Calculated properties

pristine rutile TiO₂(110), surface Ti atom (bonded to 5 O, and to Cl of the adsorbate; 1.3 Å below the adsorbate-free surface's top heavy atom; one of 2 alike) beside the adsorbed product of the step Si2Cl6 → SiCl3* + SiCl3* (SiCl3 = trichlorosilyl), coverage 0.87 per nm² / HSE06 ΔSCF on r2SCAN+rVV10 geometries (remark: its lab check passed, but had no case like this; its calibration, in a metal, may not carry over; the product may have lower forms; less sure, as electrons probably drifted into a level that the hole pulls down; less sure for a transition metal in a compound) / Ti 2p3/2 binding energy (referenced to the vacuum level of the adsorbate-free surface, calibrated to one measured line) 463.92 eV